Computed values

| compound | symmetry | system | method | remark | result |
|---|---|---|---|---|---|
| gas-phase ion-pair formation e⁻ + CoMe(CO) → Co(CO)⁺ + CH3⁻ + e⁻ | - | - | PBE0-D3(BJ)//ωB97X-D3(BJ) | not checked against measurements | thermochemical threshold energy at 0 K 9.66 eV |
| Si₄₄N₆₂H₂₆ supercell representing amorphous SiN:H with 20 at% H | - | one NH3 molecule, at one supercell's bottleneck, ringed by 8 Si and 8 N atoms and centred 1.26 Å from the nearest atom of the empty host, with a closest H–N contact of 1.48 Å | PBE0-D3(BJ) on r²SCAN+rVV10 geometries | not checked against measurements; the glass is a bond-switching model; for the intact gas, which may also react with the glass | barrier to permeation (highest point of the easiest path through the glass, relative to the free gas) 1.57 eV; barrier to diffusion (highest point of the easiest path through the glass, relative to the lowest site) 2.75 eV |
| the reaction CH3CO* → CH3* + CO* on Ni-terminated δ-Ni2Si(100) (axes b < a < c) | - | - | r²SCAN+rVV10//rev-vdW-DF2 | not checked against measurements | reaction energy (each species adsorbed separately) -0.52 eV |
| Mg and Nb co-doped wurtzite GaN (16.7% and 8.33% of cation sites, respectively) | - | σ = 0, single SQS configuration, Ga₃₆Mg₈Nb₄N₄₈ | r²SCAN | not checked against measurements | lattice constant a 3.239 Å; lattice constant c 5.214 Å |
| decomposition of surface-bound BHCl₂ to surface-bound BCl₂ and hydrogen adatom on Mo(110) | - | - | rev-vdW-DF2 | not checked against measurements | reaction energy (each species adsorbed separately) 0.08 eV |
| amorphous SiO₂ with 4.1 OH/nm² | - | reaction O-[C5H13O2Si]* + HfCp(NMe2)3 → O-Hf(C5H5)(NMe2)2* + [C5H13O2Si]NMe2 (HfCp(NMe2)3 = (cyclopentadienyl)tris(dimethylamido)hafnium) at a full inhibitor layer of trimethoxy(propyl)silane (bound by Si(nPr)(OMe)3 + H* → SiC5H13O2* + CH4O; 2.8 per nm²), less one molecule per cell,, slab cell with a surface area of 1.45 nm² | r²SCAN+rVV10 | not checked against measurements; an unconfirmed saddle; one patch of a glass that a learned potential made; the slab has a lower form | transition-state energy (relative to the separated reactants) 1.57 eV; activation barrier (from the adsorbed state) 2.50 eV |
| clean Cu(111) | - | reaction SiMe2(tBu)(NMe2) → C8H20NSi* + H* (by C-H scission; SiMe2(tBu)(NMe2) = (tert-butyl)(dimethylamino)dimethylsilane), slab cell with a surface area of 0.88 nm² | r²SCAN+rVV10 | - | C-H distance at the transition state (a bond that the reaction breaks) 2.12 Å; lower bound on the transition state's imaginary frequency 47 cm-1; zero-point correction to the transition-state energy (relative to the separated reactants) -0.16 eV |
| NiAl | Pm-3m | free-standing 2.14 nm diameter [100] nanowire, 88 atoms per repeat, as Al44Ni44 | RPBE on rescaled r²SCAN geometries | not checked against measurements | excess energy over the bulk crystal (0 K) 0.257 eV/atom; excess energy per nominal surface area (0 K) 1.81 J/m² |
| ligand-exchange intermediate for AlF₃(g) + Al(CH₃)₂Cl(g) → AlClF₂(g) + Al(CH₃)₂F(g) | - | in the singlet state, with the new bonds and those yet to be cleaved | PBE0-D3(BJ)//ωB97X-D3(BJ) | not checked against measurements | enthalpy at 298 K relative to the separated reactants -175.9 kJ/mol |
| trivalent Si center back-bonded to two N atoms and one O atom near the Si(001)/Si₂N₂O interface | - | 3.5 Å into the amorphous Si2N2O from interface 1, total charge 0, reaction: Si-H + H2O → Si-OH + H2 | HISS | one path at one site in one model; not checked against measurements | forward barrier 1.87 eV; reverse barrier 2.00 eV; reaction energy (final less initial state) -0.13 eV |
| polar o-Hf₀.₅Zr₀.₅O₂ with 6.25% of the cations replaced by Ga and 1.56% of the O sites left vacant as compensation | - | (001) film with ε_xx = ε_yy = -1% in the film plane, one Hf₁₅Zr₁₅Ga₂O₆₃ SQS supercell, homogeneous reversal via space group Pbcm, O atoms traversing the cation planes | r²SCAN | the same calculation in r2SCAN+rVV10 missed its lab check; real films switch at far lower fields | intrinsic coercive field from the path's steepest slope (forward) 16.5 MV/cm; intrinsic coercive field from the path's steepest slope (backward) 14.4 MV/cm |
| ZnEt2 adsorbed on bare RuAl(110) | - | coverage 1.00 per nm², reacted: split into ZnC2H5 (on Ru) and C2H5 (on Ru), 1 Zn-C bond opened | r²SCAN+rVV10 | this method missed its lab check; other products may be lower | reactive adsorption energy from the gas (negative if exothermic) -2.79 eV |
| rhodium | No. 225 | unsupported (111) film with a thickness of 1.1 nm, made, slab of 5 atomic layers, ordered O adlayer (8 atoms/nm²) on the top surface, 300 K, transport along [1-21] | r²SCAN | not checked against measurements; magnetic here, unlike the bulk, perhaps spuriously; functionals differ widely on its moments | ballistic conductance per width (Fermi level shifted by -0.2 eV) 22.7 G₀/nm; ballistic conductance per width (Fermi level shifted by -0.1 eV) 22.6 G₀/nm; ballistic conductance per width (Fermi level shifted by +0.1 eV) 21.5 G₀/nm; ballistic conductance per width (Fermi level shifted by +0.2 eV) 20.3 G₀/nm |
| product complex for the gas-phase ligand-exchange reaction BBr₃ + Zn(C₂H₅)₂ → BBr₂CH₂CH₃ + Zn(C₂H₅)Br | - | singlet spin state | PBE0-D3(BJ)//ωB97X-D3(BJ) | not checked against measurements | enthalpy at 298 K relative to the separated reactants -175.4 kJ/mol |
| overall ALD reaction RuCl₄(g) + 4 Al(CH₃)₃(g) → Ru(s) + 4 Al(CH₃)₂Cl(g) + 4 CH₃(g) | - | - | ωB97M-V with measured sublimation enthalpies | this method missed its lab check | reaction enthalpy at 298 K -0.88 eV |
| Mo(CH₃NCH₂)* dissociation to Mo* + CH₃NCH₂* over the Si-terminated tetragonal MoSi₂(112) slab | - | - | optB88-vdW//rev-vdW-DF2 | the same calculation in rev-vdW-DF2 missed its lab check; no saddle was found on the path | energy of the proposed path's top above the adsorbed reactant 1.39 eV |